First-principles data

| Crystal | Symmetry | Theory | E_form [eV per atom] |
|---|---|---|---|
| orthorhombic WAlSe₃S | Amm2, No. 38 | SOGGA | -0.36 |